Compound & System & Method & Remark & Ground-state Bader charge of Hf [e] & q$_{Bader}$(Hf) with the core hole (hole charge included) [e] \\
\hline
clean monoclinic HfO$_{2}$(001) slab & surface Hf atom (bonded to 4 O, and to O of the adsorbate; 0.8 Å below the adsorbate-free surface's top heavy atom) beside intact adsorbed HCOOH, at a coverage of 0.95/nm² & r²SCAN on r²SCAN+rVV10 geometries & the surface is metastable, as it has a lower form; at best metastable, as a reacted form is lower; a bond of the surface opens & 2.56 & 2.71 \\